DFT results

## reaction SiOH* → OH* + Si* on Si-terminated tetragonal MoSi2(112)
rev-vdW-DF2 results
O–Si distance in the transition state, breaking bond: 1.77 Å
transition-state imaginary-mode wavenumber with immobile slab atoms, sign dropped: 159 cm⁻¹
q_Bader(ads) at the TS: -0.19 e
ΔZPE‡ (forward): -0.01 eV

## the reaction SiH3OH* → SiH3* + OH* on W(110)
rev-vdW-DF2 results
remark: it probably has a faster way to split
O–Si distance in the transition state, breaking bond: 2.40 Å
transition-state imaginary-mode wavenumber with immobile slab atoms, sign dropped: 214 cm⁻¹
q_Bader(ads) at the TS: -0.91 e
ΔZPE‡ (forward): -0.01 eV

## SiHOCH(CH₂N(CH₃)₂)(CH₃)* → dmap* + SiH* on Ni(111), dmap: 1-dimethylamino-2-propoxide
rev-vdW-DF2 results
O–Si distance in the transition state, breaking bond: 2.38 Å
transition-state imaginary-mode wavenumber with immobile slab atoms, sign dropped: 158 cm⁻¹
q_Bader(ads) at the TS: 0.14 e
ΔZPE‡ (forward): -0.03 eV

## SiH₂OC(CF₃)(CHC(CF₃)(O))* → hfac* + SiH₂* on Ru(0001), hfac: hexafluoroacetylacetonate
rev-vdW-DF2 results
O–Si distance in the transition state, breaking bond: 2.64 Å
transition-state imaginary-mode wavenumber with immobile slab atoms, sign dropped: 93 cm⁻¹
q_Bader(ads) at the TS: -0.92 e
ΔZPE‡ (forward): -0.03 eV